HSE06 (relaxed in HSE06) run on substitutional Cl on the O site in amorphous In-Ga-O (In:Ga = 1:5), O site, d(O–Ga) = 1.91, 2.06, 2.07 Å and d(O–In) = 2.33 Å in the defect-free cell (remark: a learned potential made the glass; not checked against measurements; one site in one model; includes a lasting rearrangement of the glass) finished: Fermi level, counted upwards from the conduction band minimum, at which the ion takes two electrons and parts into a neutral O vacancy and a distant ion (charge +1) = 0.54 eV
r2SCAN run on F_O in amorphous In-Ga-Zn-O (In:Ga:Zn = 3:1:1), O site originally coordinated by two Ga at 1.85 and 1.95 Å and one In at 2.16 Å (remark: a learned potential made the glass; not checked against measurements; one site in one model) finished: Fermi level, counted upwards from the conduction band minimum, at which the ion takes two electrons and parts into a neutral O vacancy and a distant ion (charge +1) = 1.43 eV
DD-PBE0 run on substitutional Cl on the O site in amorphous In-Zn-O (In:Zn = 5:1), O site with Zn–O = 1.93 Å and In–O = 2.10, 2.14 Å before defect formation (remark: a learned potential made the glass; not checked against measurements; one site in one model; a lower form exists) finished: Fermi level, counted upwards from the conduction band minimum, at which the ion takes two electrons and parts into a neutral O vacancy and a distant ion (charge +1) = 0.60 eV
HSE06 run on F_O in amorphous In-Ga-Zn-O (In:Ga:Zn = 1:2:1), O site originally coordinated by two Ga at 1.84 and 1.87 Å and one Zn at 2.33 Å (remark: a learned potential made the glass; not checked against measurements; one site in one model) finished: Fermi level, counted upwards from the conduction band minimum, at which the ion takes two electrons and parts into a neutral O vacancy and a distant ion (charge +1) = 0.57 eV
HSE06 run on F_O in amorphous In-Ga-Zn-O (In:Ga:Zn = 4:1:1), averaged over sites (remark: a learned potential made the glass; not checked against measurements; the sites that gave a value needn't be typical; some of the neutral vacancies are shallow in r2SCAN, and may ionise in a larger cell) finished: Fermi level, counted upwards from the conduction band minimum, at which the ion takes two electrons and parts into a neutral O vacancy and a distant ion (charge +1) = 0.86 eV
HSE06 run on Cl_O in amorphous In-Ga-Zn-O (In:Ga:Zn = 2:3:1), O site originally coordinated by two Ga at 1.84 and 1.85 Å and one In at 2.16 Å (remark: a learned potential made the glass; not checked against measurements; one site in one model) finished: Fermi level, counted upwards from the conduction band minimum, at which the ion takes two electrons and parts into a neutral O vacancy and a distant ion (charge +1) = -0.04 eV
HISS run on F_O in amorphous In-Ga-Zn-O (In:Ga:Zn = 3:2:1), O site, defect-free cell: d(O–Ga) = 1.89 Å, d(O–Zn) = 1.94 Å, d(O–In) = 2.18, 2.49 Å (remark: a learned potential made the glass; not checked against measurements; one site in one model) finished: Fermi level, counted upwards from the conduction band minimum, at which the ion takes two electrons and parts into a neutral O vacancy and a distant ion (charge +1) = 0.57 eV
HSE06 run on fluorine-on-oxygen substitutional defect in InGaZnO4 (amorphous), O site with Zn–O = 1.96 Å and In–O = 2.03, 2.08 Å before defect formation (remark: a learned potential made the glass; not checked against measurements; one site in one model) finished: Fermi level, counted upwards from the conduction band minimum, at which the ion takes two electrons and parts into a neutral O vacancy and a distant ion (charge +1) = 0.24 eV
HISS run on F on O's site in amorphous In-Ga-Zn oxide (In:Ga:Zn = 1:3:2), at an O site originally bonded to Ga at 1.86 Å, Ga at 1.89 Å, In at 2.19 Å (remark: a learned potential made the glass; not checked against measurements; one site in one model) finished: Fermi level, counted upwards from the conduction band minimum, at which the ion takes two electrons and parts into a neutral O vacancy and a distant ion (charge +1) = 0.00 eV
HISS run on substitutional F on the O site in amorphous In-Zn-O (In:Zn = 1:1), O site with Zn–O = 1.96 Å and In–O = 2.02, 2.14 Å before defect formation (remark: a learned potential made the glass; not checked against measurements; one site in one model) finished: Fermi level, counted upwards from the conduction band minimum, at which the ion takes two electrons and parts into a neutral O vacancy and a distant ion (charge +1) = 0.59 eV
HSE06 (relaxed in HSE06) run on Cl_O in amorphous In-Ga-Zn-O (In:Ga:Zn = 1:1:2), former O site (originally 3 × Zn at 1.93/2.01/2.11 Å, 1 × In at 2.08 Å) (remark: a learned potential made the glass; not checked against measurements; one site in one model; includes a lasting rearrangement of the glass) finished: Fermi level, counted upwards from the conduction band minimum, at which the ion takes two electrons and parts into a neutral O vacancy and a distant ion (charge +1) = 0.33 eV
r2SCAN run on F on O's site in amorphous In-Ga-Zn oxide (In:Ga:Zn = 4:2:3), at an O site originally bonded to Ga at 1.82 Å, Zn at 1.97 Å, Zn at 2.02 Å, In at 2.26 Å (remark: a learned potential made the glass; not checked against measurements; one site in one model) finished: Fermi level, counted upwards from the conduction band minimum, at which the ion takes two electrons and parts into a neutral O vacancy and a distant ion (charge +1) = 0.68 eV